According to r2SCAN+rVV10, PtI2 (space group Pnma) has a lightest principal electron mass of 0.31 mₑ, an electron effective mass in the heaviest direction of 7.35 mₑ, an electron effective mass for density of states calculations of 4.62 mₑ, an interband spacing to the next-higher band at the electron band edge of 0.13 eV, a minimum energy separation to the next conduction band for states near the CBM of 0.00 eV and a lowest hole effective mass in any crystal direction of 0.74 mₑ.